1. α-germanium, H at an interstitial site (H_i), at the measured lattice, charge 0, spin 1/2, about D3d symmetry, nucleus: Ge with 4 Ge at 2.45 Å, 9.24 Å from the atom with the most spin, mean of 6 alike: HSE06 (remark: this charge is never the stable one; probably depends on the cell's size) net spin on the atom (in its Voronoi cell) 0.001 electrons, net s spin on the atom (in its PAW sphere) 0.001 electrons
2. an extra Co atom in amorphous GeSe, charge 0, mean over cells' lowest sites: HSE06 on r²SCAN geometries (remark: not checked against measurements; a learned potential made the glass; an electronic state is unsure) solution energy (against a free Co atom) -3.63 eV
3. (10-10) surface of ruthenium carrying 1.1 Cl per nm² on the terrace, etch step *RuO2 + *Cl → RuO2Cl(g) (the Ru is an adatom, and takes Cl from the terrace), 0.92 nm² cell: RPBE//r²SCAN+rVV10 (remark: not checked against measurements; its electronic state is in doubt; r2SCAN+rVV10's magnetism here may be an artefact) reaction energy (to the adsorbed products, before desorption) 0.52 eV
4. gas-phase formation of RuH2(O)F2 and SiH3F from RuH(O)F3 and SiH4 via ligand exchange: transition-state theory with Eckart tunneling on ωB97M-V//ωB97X-D3(BJ) (remark: not checked against measurements; a species has a lower, rearranged form) log10 of the rate constant in cm³ molecule⁻¹ s⁻¹ (100 °C, high-pressure limit) -21.1, log10 of the rate constant in cm³ molecule⁻¹ s⁻¹ (200 °C, high-pressure limit) -19.5, log10 of the rate constant in cm³ molecule⁻¹ s⁻¹ (300 °C, high-pressure limit) -18.4, log10 of the rate constant in cm³ molecule⁻¹ s⁻¹ (400 °C, high-pressure limit) -17.6
5. rutile titanium dioxide, Mn incorporated on the Ti sublattice (Mn_Ti), net spin 3 μB at charge 0 and 4 μB at charge -1: HSE06 + one-dimensional multiphonon theory (remark: depends on the cell's size; such values missed their lab check badly, and real capture can be far faster) direct multiphonon capture cross-section at 300 K (electron capture at charge 0) 2.8e-17 cm², direct multiphonon capture cross-section at 150 K (electron capture at charge 0) 2e-17 cm², direct multiphonon capture cross-section at 450 K (electron capture at charge 0) 4e-17 cm², direct multiphonon capture coefficient at 300 K (electron capture at charge 0) 3.4e-10 cm³/s, activation energy of the capture cross-section near 300 K (electron capture at charge 0) 0.02 eV
6. one H2 molecule on free-standing graphene with a trivacancy, in its physisorption well: r²SCAN+rVV10 (remark: the molecule can also react with the sheet) largest displacement of an atom of the sheet 0.01 Å, net spin moment 1 μB
7. cerium-doped α-Ga2O3 (R-3c), 6.25% Ga-site substitution, 2.6×10²¹ cm⁻³, periodic array of neutral dopants, at the undoped r2SCAN lattice, no spin-orbit coupling: LAK on r²SCAN geometries (remark: not checked against measurements; dopant states pin the Fermi level, so the carrier count is an estimate) share of the conduction band edge on Ce 5.0 %, spin splitting of the conduction band edge (minority minus majority) 0.024 eV
8. IrCl3 adsorbed on the Ir(111) surface precovered with 7.8 × 10^14 CO/cm², 1.03 nm² cell: RPBE//rev-vdW-DF2 (remark: the same calculation in rev-vdW-DF2 missed its lab check on clean surfaces; the layer rearranges into a higher form than its reference, and a lower one may exist; it may split as it lands) change in adsorption energy from the clean surface (positive if weaker) 2.28 eV
9. interstitially incorporated Ru in H-containing amorphous SiBCN (8% H), charge -1, Fermi level at mid-gap, mean over cells' lowest sites: PBEsol on r²SCAN geometries (remark: not checked against measurements; the glass is a bond-switching model; charge or spin leaves the guest in some cells; the guest binds to a flaw of the glass in some cells; the glass settled further in some cells) solution energy (against bulk Ru) 2.36 eV, solution energy (against a free Ru atom) -5.40 eV
10. low-density a-InGaZnO4 model with ρ = 5.24 g·cm⁻³, O atom (bonded to 2 Ga and 1 Zn; 2.86 Å from the defect) at an O vacancy with one H 2.6 Å away (charge -1; as H on metal; the missing O was bonded to 2 In and 2 Zn; the metals nearest to the vacant site are In at 1.6 Å, In at 2.0 Å, Zn at 2.2 Å, Zn at 2.3 Å and Ga at 3.4 Å): LAK on r²SCAN geometries (remark: such values missed their lab check; a learned potential made the glass; metals trap two of the electrons, and in HSE06 such forms are almost never as stable as charge +1) quadrupole coupling C_Q of ¹⁷O 4.19 MHz
11. amorphous multicomponent oxide with In, Ga and Zn cations in a mole ratio of 2:3:1, In atom (bonded to 5 O; 3.58 Å from the defect) at an O vacancy holding one H (charge -1; as H on metal; the missing O was bonded to 2 In, 1 Ga and 1 Zn; nearest metals In at 2.1 Å, Zn at 2.1 Å, Ga at 2.3 Å, In at 2.9 Å and Ga at 3.4 Å): HSE06 on r²SCAN geometries (remark: such values missed their lab check, which had only other elements; a learned potential made the glass; it may ionize in a larger cell; metals trap two of the electrons, and in HSE06 such forms are almost never as stable as charge +1) quadrupole coupling C_Q of ¹¹⁵In -204 MHz
12. reaction Co(iPr-amd)* + H* → Co* + HiPr-amd* on Co/Si-terminated CoSi2(110), HiPr-amd: N,N'-diisopropylacetamidine, iPr-amd: N,N'-diisopropylacetamidinate: optB88-vdW//rev-vdW-DF2 (remark: this method puts whole depositions too far uphill) reaction energy (each species adsorbed separately) -0.26 eV
13. MoN(0001)/w-Al0.86B0.14N(0001)/MoN(0001) junction in short circuit with Mo termination of both electrodes, 8 cation planes thick, ordered alloy with zigzag chains of the rarer cation, NiAs-type MoN strained to fit the film, single domain: HSE06 band edges on the r²SCAN+rVV10 line-up (remark: this method missed its lab check; the electrode is strained by up to 6.4%; an interface reacted) electron barrier (interface that the polarization points away from) 2.49 eV, electron barrier (interface that the polarization points toward) 2.67 eV, hole barrier (interface that the polarization points away from) 3.38 eV, hole barrier (interface that the polarization points toward) 3.20 eV
14. SiH2CH3 adsorbed on Ru/Si-terminated CsCl-type RuSi(110) precovered with 16.5 Ru per nm², 0.97 nm² cell: r²SCAN+rVV10//rev-vdW-DF2 (remark: the same calculation in rev-vdW-DF2 missed its lab check on clean surfaces; the program warned about an electronic state) formation energy (against CH4(g), SiH4(g) and H2(g)) -2.59 eV, change in adsorption energy from the clean surface (positive if weaker) -1.33 eV
15. freestanding Hf0.5Zr0.5O2 membrane with (011) faces and 8 cation layers, derived from the polar oIII polymorph (Pca2_1), polar axis c, Hf and Zr in alternate planes, at -3% biaxial strain, with 1 × (OH⁻ added on the positive face and H⁺ added on the negative face) per 35 Å² cell: r²SCAN+rVV10 (remark: not checked against measurements; the bare film is only metastable; it may have no barrier to the lower form; only metastable) energy change from the bare film (per pair of charges put on the faces, taking up H2O, negative if favorable) -4.411 eV
16. bare m-HfO2(001) with adsorbed CO2, coverage 0.95 per nm², intact: r²SCAN+rVV10 (remark: the surface is metastable, as it has a lower form) net Bader charge on the adsorbate -0.22 e, vacuum level shift on adsorption 0.12 eV